Calculated properties

rev-vdW-DF2 run on Si₀.₅Ge₀.₅(100) with each dimer bearing OH at its Si end and H at its Ge end, on alternating sides from dimer to dimer along the row, band of the symmetric Si-C stretch of CH3 bonded to Si (mixed with the symmetric Si-O stretch of O bonded to two Si; the higher in wavenumber of 2 such; one mode per cell) at the reacting site after the step O-H* + SiMe3(NMe2) → O-SiMe3* + HNMe2, 1.2 nm² cell (remark: one random arrangement of the alloy; the product may have lower forms) finished: ⟨d⟩ of the stretching bonds = 1.876 angstrom
r2SCAN+rVV10 run on β-Si₃N₄(0001) (NH₂: 6.0 nm⁻², NH: 6.0 nm⁻²), band of the symmetric C-H stretch of CH2 bonded to C and N (mixed with the C-H stretch of CH3 bonded to N; one mode per cell) at the reacting site after the step N-Hf(NH2)(NEtMe)2* + NH3 → N-Hf(NH2)2(NEtMe)* + HNEtMe (earlier: Hf(NEtMe)4 binds at N-H and loses NEtMe as HNEtMe, then NH3 replaces the grafted group's NEtMe with NH2, releasing HNEtMe), 1.5 nm² cell (remark: the product may have lower forms) finished: ⟨d⟩ of the stretching bonds = 1.106 angstrom, bond-projected interatomic force constant in Cartesian coordinates = 25.9 eV/Å², assigned motion's contribution to the vibrational band = 75 %
rev-vdW-DF2 run on alpha-cristobalite SiO₂ (101) surface carrying 4.9 × 10¹⁴ single silanols/cm², band of the O-H stretch of weakly hydrogen-bonded OH bonded to Si (the higher in wavenumber of 2 such; 3 modes per cell) at the reacting site before the step O-H* + MoCl5 → O-MoCl4* + HCl, 1.6 nm² cell finished: ⟨d⟩ of the stretching bonds = 0.976 angstrom
r2SCAN+rVV10 run on TiN(111), with a full layer of O in the places of the next N, and H on one O in three, band of the symmetric Ti-O stretch of O bonded to three Ti (the lower in wavenumber of 2 such; 7 modes per cell), 0.9 nm² cell (remark: an idealized termination) finished: ⟨d⟩ of the stretching bonds = 1.970 angstrom, bond-projected interatomic force constant in Cartesian coordinates = 4.7 eV/Å²
r2SCAN+rVV10 run on bare (110)-oriented Mo, band of the symmetric Mo-Si stretch of SiH bonded to three Mo (one mode per cell) at the reacting site after the step SiH4 → SiH3* + H*, 1.1 nm² cell (remark: the product may have lower forms) finished: ⟨d⟩ of the stretching bonds = 2.536 angstrom, bond-projected interatomic force constant in Cartesian coordinates = 5.2 eV/Å²
r2SCAN+rVV10 run on bare (111)-oriented Al, band of the symmetric C-H stretch of CH3 bonded to C (2 modes per cell) at the reacting site after the step Ru(dmbd)(CO)3 → Ru(dmbd)(CO)2* + CO* (dmbd = 2,3-dimethylbutadiene), 1.1 nm² cell (remark: the product may have lower forms) finished: ⟨d⟩ of the stretching bonds = 1.095 angstrom, bond-projected interatomic force constant in Cartesian coordinates = 29.2 eV/Å²
r2SCAN+rVV10 run on HfO₂(1̄11) (monoclinic, hydroxylated, terminal OH 2.3/nm², bridging OH 2.3/nm²), band of the Hf-O stretch of O bonded to three Hf and Si (one mode per cell) at the reacting site after the step O-H* + Si(nPr)Cl3 → O-Si(nPr)Cl2* + HCl, 1.3 nm² cell (remark: the product may have lower forms) finished: ⟨d⟩ of the stretching bonds = 2.334 angstrom, bond-projected interatomic force constant in Cartesian coordinates = 0.0 eV/Å²
r2SCAN+rVV10 run on bare (0001)-oriented Ru, band of the antisymmetric W-F stretch of F bonded to Ru and W (one mode per cell) at the reacting site before the step WF4* → WF3* + F* (earlier: WF6 dissociates at its bond to F, then the fragment gives F to the face), 1.0 nm² cell finished: ⟨d⟩ of the stretching bonds = 1.942 angstrom, bond-projected interatomic force constant in Cartesian coordinates = 15.4 eV/Å²